DFT results

crystal, symmetry, system, theory, remark, result
alpha-CaF2, -, "neutral interstitial F (F(i)), supercell of 24 atoms", rSCAN, -, total spin magnetic moment of the cell 1 μB; largest single-site spin moment (m_max) 0.442 μB
TaWGeSi3, Amm2, -, DFT (PBE), -, electronic density of states near the Fermi level (within about 0.2 eV) 0.235 states/eV per atom
InAlSb2, I-42d, "(110) surface, film thickness 9.0 Å", HSE06@PBE, -, E_vac − E_CBM 3.70 eV
CdMnS2, R3m, "neutral Mn vacancy defect (VMn), 28-atom cell, chemical potentials of the pure elements", PET-OMat-S+D3(BJ) (machine-learned potential), -, formation energy 2.11 eV
CoNiIn2, P4/mmm, "(110) surface, 4.4 Å film", r2SCAN meta-GGA, doubtful, vacuum work function 4.39 eV
SrHfTe6, Amm2, "nanosheet, number of layers: 2", LDA+SOC, doubtful, vacuum work function 4.58 eV
Sn3O4, P42/mbc, -, MACE-MPA-0 (machine-learned potential), -, enthalpy of formation -1.60 eV per atom
NaBiSSe, Pmn2_1, "(100) surface, film thickness 8.4 Å", PBE0@PBE, -, calculated E_g 1.94 eV